AlBeMgLiTe4(110) (#82), against: water / r2SCAN+rVV10 (remark: from the mean of two faces 0.3 eV apart; about 0.5 eV less on a face of like energy) / semilocal ionization energy 5.79 eV / electron affinity (semilocal DFT) 3.22 eV